| Crystal | Space group | Theory | Result |
|---|---|---|---|
| HfZr$_{2}$Se$_{4}$ | C2/m, monoclinic | DFT-r2SCAN | stiffness coefficient c$_{44}$ 54.2 GPa; stiffness coefficient c$_{55}$ 40.8 GPa; stiffness coefficient c$_{66}$ 44.9 GPa; stiffness coefficient c$_{15}$ -11.6 GPa; stiffness coefficient c$_{25}$ 17.2 GPa; stiffness coefficient c$_{35}$ 19.3 GPa |
| NaAlP$_{2}$O$_{7}$ | P2$_{1}$/c, monoclinic | DFT-r2SCAN | stiffness coefficient c$_{44}$ 79.8 GPa; stiffness coefficient c$_{55}$ 54.8 GPa; stiffness coefficient c$_{66}$ 68.6 GPa; stiffness coefficient c$_{15}$ -7.8 GPa; stiffness coefficient c$_{25}$ -10.2 GPa; stiffness coefficient c$_{35}$ 9.4 GPa |
| PdAu$_{2}$Ga$_{4}$ | C2/m, monoclinic | DFT-r2SCAN | stiffness coefficient c$_{44}$ 24.0 GPa; stiffness coefficient c$_{55}$ 48.5 GPa; stiffness coefficient c$_{66}$ 43.7 GPa; stiffness coefficient c$_{15}$ -12.2 GPa; stiffness coefficient c$_{25}$ -9.4 GPa; stiffness coefficient c$_{35}$ 1.7 GPa |
| CoNi$_{3}$Ge$_{4}$ | Pm, monoclinic | DFT-r2SCAN | stiffness coefficient c$_{11}$ 248 GPa; stiffness coefficient c$_{12}$ 158 GPa; stiffness coefficient c$_{13}$ 106 GPa; stiffness coefficient c$_{22}$ 196 GPa; stiffness coefficient c$_{23}$ 117 GPa; stiffness coefficient c$_{33}$ 220 GPa |
| C$_{13}$H$_{11}$N$_{3}$O | P$\bar{1}$, triclinic | r2SCAN+rVV10 | stiffness coefficient c$_{24}$ -2.2 GPa; stiffness coefficient c$_{25}$ 3.4 GPa; stiffness coefficient c$_{26}$ -2.3 GPa; stiffness coefficient c$_{34}$ -9.0 GPa; stiffness coefficient c$_{35}$ 7.7 GPa; stiffness coefficient c$_{36}$ -2.2 GPa |
| Sc$_{5}$TaRh$_{6}$ | Cmmm, orthorhombic | DFT-r2SCAN | stiffness coefficient c$_{44}$ 59.4 GPa; stiffness coefficient c$_{55}$ 59.6 GPa; stiffness coefficient c$_{66}$ 11.8 GPa |
| Cu3ZnV4O14 | P1 | DFT-r2SCAN | stiffness coefficient c$_{45}$ -9.3 GPa; stiffness coefficient c$_{46}$ 1.7 GPa; stiffness coefficient c$_{56}$ 3.5 GPa |
| BiCuO(AsO$_{4}$) | P$\bar{1}$, triclinic | DFT-r2SCAN | stiffness coefficient c$_{44}$ 36.5 GPa; stiffness coefficient c$_{55}$ 35.3 GPa; stiffness coefficient c$_{66}$ 37.3 GPa; stiffness coefficient c$_{14}$ 5.9 GPa; stiffness coefficient c$_{15}$ 8.6 GPa; stiffness coefficient c$_{16}$ -7.9 GPa |
| Ho$_{3}$ScO$_{6}$ | R$\bar{3}$, rhombohedral | DFT-r2SCAN | stiffness coefficient c$_{15}$ 9.2 GPa |
| Mg$_{3}$Ag$_{8}$ | C2/m, monoclinic | DFT-r2SCAN | stiffness coefficient c$_{44}$ 50.6 GPa; stiffness coefficient c$_{55}$ 26.3 GPa; stiffness coefficient c$_{66}$ 48.7 GPa; stiffness coefficient c$_{15}$ -14.8 GPa; stiffness coefficient c$_{25}$ -0.8 GPa; stiffness coefficient c$_{35}$ 15.4 GPa |
| Gd3Y5O12 | P1 | DFT-r2SCAN | stiffness coefficient c$_{45}$ 9.0 GPa; stiffness coefficient c$_{46}$ 0.2 GPa; stiffness coefficient c$_{56}$ 0.0 GPa |
| GdP5 | P21/m | DFT-r2SCAN | stiffness coefficient c$_{46}$ -6.7 GPa |
| GaTaO$_{4}$ | I4$_{1}$md, tetragonal | DFT-r2SCAN | stiffness coefficient c$_{11}$ 454 GPa; stiffness coefficient c$_{12}$ 50.6 GPa; stiffness coefficient c$_{13}$ 165 GPa; stiffness coefficient c$_{33}$ 440 GPa; stiffness coefficient c$_{44}$ 109 GPa; stiffness coefficient c$_{66}$ 53.7 GPa |
| YZrN$_{2}$ | P4/mmm, tetragonal | DFT-r2SCAN | stiffness coefficient c$_{11}$ 407 GPa; stiffness coefficient c$_{12}$ 133 GPa; stiffness coefficient c$_{13}$ 98.1 GPa; stiffness coefficient c$_{33}$ 454 GPa; stiffness coefficient c$_{44}$ 148 GPa; stiffness coefficient c$_{66}$ 171 GPa |
| ordered W$_{0.5}$Mo$_{0.5}$Pt | Pmm2, orthorhombic | DFT-r2SCAN | stiffness coefficient c$_{44}$ 149 GPa; stiffness coefficient c$_{55}$ 132 GPa; stiffness coefficient c$_{66}$ 122 GPa |
| BaSr$_{4}$Ca | C2/m, monoclinic | DFT-r2SCAN | stiffness coefficient c$_{44}$ 10.0 GPa; stiffness coefficient c$_{55}$ 8.6 GPa; stiffness coefficient c$_{66}$ 3.7 GPa; stiffness coefficient c$_{15}$ -2.8 GPa; stiffness coefficient c$_{25}$ -3.7 GPa; stiffness coefficient c$_{35}$ 5.0 GPa |
| La(CN$_{2}$)F | P2$_{1}$/m, monoclinic | DFT-r2SCAN | stiffness coefficient c$_{44}$ 36.0 GPa; stiffness coefficient c$_{55}$ 49.1 GPa; stiffness coefficient c$_{66}$ 55.2 GPa; stiffness coefficient c$_{15}$ -53.8 GPa; stiffness coefficient c$_{25}$ 0.1 GPa; stiffness coefficient c$_{35}$ -17.1 GPa |
| CaY6Te8 | Fm-3m | r2SCAN+rVV10 | stiffness coefficient c$_{11}$ 145 GPa; stiffness coefficient c$_{12}$ 14.3 GPa; stiffness coefficient c$_{44}$ 20.4 GPa |
| GdF3 | Pnma | DFT-r2SCAN | stiffness coefficient c$_{11}$ 210 GPa; stiffness coefficient c$_{12}$ 96.0 GPa; stiffness coefficient c$_{13}$ 114 GPa; stiffness coefficient c$_{22}$ 237 GPa; stiffness coefficient c$_{23}$ 65.3 GPa; stiffness coefficient c$_{33}$ 160 GPa |
| NaBaB$_{9}$O$_{15}$ | R3c, rhombohedral | DFT-r2SCAN | stiffness coefficient c$_{11}$ 71.4 GPa; stiffness coefficient c$_{12}$ 28.1 GPa; stiffness coefficient c$_{13}$ 38.9 GPa; stiffness coefficient c$_{33}$ 104 GPa; stiffness coefficient c$_{44}$ 33.6 GPa; stiffness coefficient c$_{14}$ 15.9 GPa |
| double perovskite Ba2MgUO6 | - | DFT-r2SCAN | stiffness coefficient c$_{11}$ 186 GPa; stiffness coefficient c$_{12}$ 81.1 GPa; stiffness coefficient c$_{44}$ 69.8 GPa |
| LuAuSi | P$\bar{6}$m2, hexagonal | DFT-r2SCAN | stiffness coefficient c$_{11}$ 242 GPa; stiffness coefficient c$_{12}$ 102 GPa; stiffness coefficient c$_{13}$ 68.3 GPa; stiffness coefficient c$_{33}$ 140 GPa; stiffness coefficient c$_{44}$ 80.9 GPa |
| AgIrTe$_{2}$ | R$\bar{3}$m, rhombohedral | r2SCAN+rVV10 | stiffness coefficient c$_{11}$ 118 GPa; stiffness coefficient c$_{12}$ 44.2 GPa; stiffness coefficient c$_{13}$ 49.9 GPa; stiffness coefficient c$_{33}$ 194 GPa; stiffness coefficient c$_{44}$ 3.5 GPa; stiffness coefficient c$_{14}$ 0.0 GPa |
| Mg$_{2}$TiGeN$_{4}$ | Pmn2$_{1}$, orthorhombic | DFT-r2SCAN | stiffness coefficient c$_{11}$ 283 GPa; stiffness coefficient c$_{12}$ 111 GPa; stiffness coefficient c$_{13}$ 105 GPa; stiffness coefficient c$_{22}$ 263 GPa; stiffness coefficient c$_{23}$ 106 GPa; stiffness coefficient c$_{33}$ 212 GPa |